{"formula": "La5IrGa2(100) slab", "sg": "Pbam", "case": "15.8 Å thin film", "xc": "r²SCAN", "average nearest-neighbour interatomic distance [angstrom]": 2.969, "film thickness measured between the outermost atomic centers [angstrom]": 15.01, "smallest interatomic separation [angstrom]": 2.669}
{"formula": "KAuTe2(100) slab", "sg": "P4/mbm", "case": "8.0 Å thin film", "xc": "HSE06", "average nearest-neighbour interatomic distance [angstrom]": 2.908, "film thickness measured between the outermost atomic centers [angstrom]": 6.917, "smallest interatomic separation [angstrom]": 2.655}
{"formula": "ScZr2Zn6", "case": "(10-10) slab, t_film ≈ 13 Å, surface ∥ parent {11-20}_hex, Li replacing the outermost Zn", "xc": "PBEsol", "average nearest-neighbour interatomic distance [angstrom]": 2.619, "geometric thickness (center to center of the outermost atoms) [angstrom]": 11.90, "nearest-neighbor distance between a substituted site and the rest of the film [angstrom]": 2.922}
{"formula": "CaSbO4(110) slab", "sg": "P-1", "case": "11.4 Å thin film", "xc": "HSE06", "average nearest-neighbour interatomic distance [angstrom]": 1.897, "film thickness measured between the outermost atomic centers [angstrom]": 9.889, "smallest interatomic separation [angstrom]": 1.418}
{"formula": "Cu2CrSe4", "sg": "I-42m", "case": "sheet, 1 layer", "xc": "r²SCAN+rVV10", "average nearest-neighbour interatomic distance [angstrom]": 2.288, "geometric thickness (center to center of the outermost atoms) [angstrom]": 2.776, "a [angstrom]": 5.379}
{"formula": "NiAgCu5(11-20) slab", "sg": "R3m", "case": "6.5 Å thin film", "xc": "r²SCAN", "average nearest-neighbour interatomic distance [angstrom]": 2.447, "film thickness measured between the outermost atomic centers [angstrom]": 5.886, "smallest interatomic separation [angstrom]": 2.325}
{"formula": "Ti4Mo(100) slab", "sg": "I4/m", "case": "7.2 Å thin film", "xc": "r²SCAN", "average nearest-neighbour interatomic distance [angstrom]": 2.638, "film thickness measured between the outermost atomic centers [angstrom]": 6.033, "smallest interatomic separation [angstrom]": 2.564}
{"formula": "CoPt2Cu4(010) slab", "sg": "Immm", "case": "7.2 Å thin film", "xc": "r²SCAN", "average nearest-neighbour interatomic distance [angstrom]": 2.493, "film thickness measured between the outermost atomic centers [angstrom]": 5.592, "smallest interatomic separation [angstrom]": 2.423}
{"formula": "Hf3VS4Se4", "sg": "Pm", "case": "sheet, 1 layer", "xc": "r²SCAN+D3(BJ)", "average nearest-neighbour interatomic distance [angstrom]": 2.523, "geometric thickness (center to center of the outermost atoms) [angstrom]": 3.164, "a [angstrom]": 3.612, "lattice constant b [angstrom]": 12.58}
{"formula": "Ti4Pd4Au3(001) slab", "sg": "I4/mmm", "case": "15.7 Å thin film", "xc": "r²SCAN", "average nearest-neighbour interatomic distance [angstrom]": 2.702, "film thickness measured between the outermost atomic centers [angstrom]": 14.24, "smallest interatomic separation [angstrom]": 2.662}
{"formula": "TiNbMoCo(100) slab", "sg": "Imm2", "case": "9.6 Å thin film", "xc": "PBEsol", "average nearest-neighbour interatomic distance [angstrom]": 2.492, "film thickness measured between the outermost atomic centers [angstrom]": 8.211, "smallest interatomic separation [angstrom]": 2.361}
{"formula": "diindium selenide", "case": "(001) slab, roughly 9 Å in thickness, outermost In sites occupied by Li", "xc": "PBEsol", "average nearest-neighbour interatomic distance [angstrom]": 2.537, "geometric thickness (center to center of the outermost atoms) [angstrom]": 7.595, "nearest-neighbor distance between a substituted site and the rest of the film [angstrom]": 2.386}
{"formula": "TaMoSe4", "sg": "Pmma", "case": "free-standing 2D crystal, 2-layer slab", "xc": "r²SCAN+D3(BJ)", "average nearest-neighbour interatomic distance [angstrom]": 2.550, "geometric thickness (center to center of the outermost atoms) [angstrom]": 9.784, "average spacing between neighboring layers [angstrom]": 6.447}
{"formula": "Au5Ag4Ge(101) slab", "sg": "P4/mmm", "case": "11.4 Å thin film", "xc": "r²SCAN", "average nearest-neighbour interatomic distance [angstrom]": 2.781, "film thickness measured between the outermost atomic centers [angstrom]": 11.50, "smallest interatomic separation [angstrom]": 2.706}
{"formula": "Mg2Zn3S2Te3(11-20) slab", "sg": "R3m", "case": "8.4 Å thin film", "xc": "HSE06", "average nearest-neighbour interatomic distance [angstrom]": 2.455, "film thickness measured between the outermost atomic centers [angstrom]": 7.346, "smallest interatomic separation [angstrom]": 2.263}
{"formula": "B-ditantalum pentoxide(001) slab", "case": "13.4 Å thin film", "xc": "PBEsol", "average nearest-neighbour interatomic distance [angstrom]": 1.880, "film thickness measured between the outermost atomic centers [angstrom]": 14.60, "smallest interatomic separation [angstrom]": 1.743}
{"formula": "Ni2AuGa(100) slab", "sg": "Pmma", "case": "8.9 Å thin film", "xc": "r²SCAN", "average nearest-neighbour interatomic distance [angstrom]": 2.445, "film thickness measured between the outermost atomic centers [angstrom]": 7.975, "smallest interatomic separation [angstrom]": 2.349}
{"formula": "AgCu6", "sg": "Immm", "case": "(110) surface, 10.5 Å film", "xc": "r²SCAN", "average nearest-neighbour interatomic distance [angstrom]": 2.511, "film thickness measured between the outermost atomic centers [angstrom]": 8.813, "smallest interatomic separation [angstrom]": 2.469}
{"formula": "Ta3W4Cr(110) slab", "sg": "P4/mmm", "case": "8.9 Å thin film", "xc": "r²SCAN", "average nearest-neighbour interatomic distance [angstrom]": 2.653, "film thickness measured between the outermost atomic centers [angstrom]": 6.783, "smallest interatomic separation [angstrom]": 2.462}
{"formula": "ScNi2Cu4", "sg": "I4/mmm", "case": "(101) surface, 3.7 Å film", "xc": "r²SCAN", "average nearest-neighbour interatomic distance [angstrom]": 2.404, "film thickness measured between the outermost atomic centers [angstrom]": 2.287, "smallest interatomic separation [angstrom]": 2.287}
{"formula": "HfVS2Te2", "sg": "P2/m", "case": "free-standing 2D crystal, 2-layer slab", "xc": "rev-vdW-DF2", "average nearest-neighbour interatomic distance [angstrom]": 2.547, "geometric thickness (center to center of the outermost atoms) [angstrom]": 10.31, "average spacing between neighboring layers [angstrom]": 6.430}
{"formula": "Mn2Co3Al", "sg": "Cmmm", "case": "(100) surface, 7.9 Å film", "xc": "r²SCAN", "average nearest-neighbour interatomic distance [angstrom]": 2.434, "film thickness measured between the outermost atomic centers [angstrom]": 6.299, "smallest interatomic separation [angstrom]": 2.416}
{"formula": "Rb4SeTe(11-20) slab", "sg": "R-3m", "case": "8.7 Å thin film", "xc": "HSE06", "average nearest-neighbour interatomic distance [angstrom]": 3.459, "film thickness measured between the outermost atomic centers [angstrom]": 5.935, "smallest interatomic separation [angstrom]": 3.392}
{"formula": "Ni3Fe(11-20) slab", "sg": "R-3m", "case": "4.9 Å thin film", "xc": "PBEsol", "average nearest-neighbour interatomic distance [angstrom]": 2.373, "film thickness measured between the outermost atomic centers [angstrom]": 3.625, "smallest interatomic separation [angstrom]": 2.357}